{"compound": "bare Cu(110) following sulfur adsorption, 8.4 × 10¹⁴ cm⁻² S added", "system": "surface unit cell of 0.72 nm²", "method": "r2SCAN+rVV10", "remark": "a rebuilt layer, which a real surface needn't reach", "number of broken back bonds in the cell": 14}
{"compound": "Al3Sc", "space_group": "Pm-3m", "system": "free-standing 4.95 nm thick (111) film, 21 atomic layers, 300 K, current along [10-1]", "method": "RPBE on rescaled r2SCAN geometries", "remark": "not checked against measurements", "ballistic conductance per width (Fermi level shifted by -0.2 eV) [G₀/nm]": 27.9, "ballistic conductance per width (Fermi level shifted by -0.1 eV) [G₀/nm]": 26.4, "ballistic conductance per width (Fermi level shifted by +0.1 eV) [G₀/nm]": 25.1, "ballistic conductance per width (Fermi level shifted by +0.2 eV) [G₀/nm]": 25.0}
{"compound": "cleavage of the GaCl–H2O bond in gas-phase GaCl(OH2)", "method": "r2SCAN-D4//ωB97X-D3(BJ)", "remark": "not checked against measurements", "bond dissociation energy at 0 K [eV]": 0.32}
{"compound": "AlMgSi", "space_group": "Pnma", "system": "DFT-r2SCAN optimised structure, b0 < a0 < c0", "method": "PBEsol + Boltzmann transport with a constant mean free path", "remark": "the same calculation in r2SCAN missed its lab check; a component's sign depends on the scattering that is assumed; so anisotropic that a polycrystal's value can lie far from the mean", "ordinary weak-field Hall coefficient at 295 K (negative if electron-like) (field along a) [×10⁻¹⁰ m³/C]": -0.710, "ordinary weak-field Hall coefficient at 295 K (negative if electron-like) (field along b) [×10⁻¹⁰ m³/C]": -1.56, "ordinary weak-field Hall coefficient at 295 K (negative if electron-like) (field along c) [×10⁻¹⁰ m³/C]": -1.59, "ordinary weak-field Hall coefficient at 295 K (negative if electron-like) (averaged over directions) [×10⁻¹⁰ m³/C]": -1.29}